Ni/Si-terminated NiSi(111) with Cl in a subsurface interstitial position, axes b < a < c, 1.3 Cl atoms/nm², most stable site 2.15 to 4.3 Å deep | RPBE on rescaled rev-vdW-DF2 geometries (remark: the same calculation in rev-vdW-DF2 missed its lab check on pure metals; a whole plane shifted sideways, so it may depend on the slab's size; metastable, as a structure with a displaced host atom lies over 1 eV lower) | absorption energy of chlorine with respect to gaseous HCl minus half a molecule of H₂ (negative values are exothermic): 5.68 eV | E_rel with respect to Cl_ads: 6.93 eV
carbon interstitial in the subsurface region of Rh(100), C areal density 1.7 nm⁻², energetically preferred site in the top 2.15 Å of the solid | rev-vdW-DF2 (remark: this method missed its lab check on pure metals) | reaction energy for CH₄(g) → C(absorbed) + 2 H₂(g) (negative if exothermic): 1.97 eV | E_rel with respect to C_ads: 1.38 eV
subsurface interstitial F under the Si-terminated CoSi2(111) surface, 2.0 F atoms/nm², most stable site 2.58 to 5.16 Å deep | RPBE on rescaled rev-vdW-DF2 geometries (remark: the same calculation in rev-vdW-DF2 missed its lab check on pure metals; the thin clean slab is slightly more stable with its upper planes slid) | absorption energy of fluorine with respect to gaseous HF minus half a molecule of H₂ (negative values are exothermic): 2.95 eV | E_rel with respect to F_ads: 3.95 eV
nitrogen interstitial in the subsurface region of Ir(111), 1.7 N atoms/nm², lowest-energy site 2.15–4.3 Å below the surface | rev-vdW-DF2 (remark: this method missed its lab check on pure metals) | formation energy of absorbed N from gas-phase NH₃ with 3/2 H₂(g) as by-product (negative means exothermic): 3.60 eV | E_rel with respect to N_ads: 3.04 eV
Al/Sc-terminated Al₃Sc(111) with H in a subsurface interstitial position, 1.1 H atoms/nm², lowest-energy site 2.15–4.3 Å below the surface | r2SCAN+rVV10 on rescaled rev-vdW-DF2 geometries (remark: the same calculation in rev-vdW-DF2 missed its lab check on pure metals) | H solution energy relative to half a gas-phase H₂ molecule (negative if exothermic): 0.45 eV | E_rel with respect to H_ads: 0.98 eV
subsurface interstitial Cl under the Al-terminated RuAl(100) surface, 1.4 Cl atoms/nm², most stable site up to 2.15 Å deep | rev-vdW-DF2 (remark: this method missed its lab check on pure metals; a host atom moved far off its site) | absorption energy of chlorine with respect to gaseous HCl minus half a molecule of H₂ (negative values are exothermic): 4.75 eV | E_rel with respect to Cl_ads: 6.74 eV
subsurface interstitial C under the W(110) surface, 1.8 C atoms/nm², most stable site up to 2.15 Å deep | RPBE on rescaled rev-vdW-DF2 geometries (remark: the same calculation in rev-vdW-DF2 missed its lab check on pure metals) | reaction energy for CH₄(g) → C(absorbed) + 2 H₂(g) (negative if exothermic): 2.47 eV | E_rel with respect to C_ads: 1.32 eV
subsurface interstitial S under the Al(111) surface, 2.0 S atoms/nm², most stable site 2.15 to 4.3 Å deep | rev-vdW-DF2 (remark: this method missed its lab check on pure metals; a host atom moved far off its site) | energy of absorption of sulfur with respect to gaseous H₂S minus H₂ (negative when exothermic): 0.87 eV | E_rel with respect to S_ads: 2.74 eV